rev-vdW-DF2 gives ordered Sn₀.₇₅Ge₀.₂₅P [C2/m] an alloy formation enthalpy from the R-3m parent compounds GeP and SnP of 16.26 meV/atom.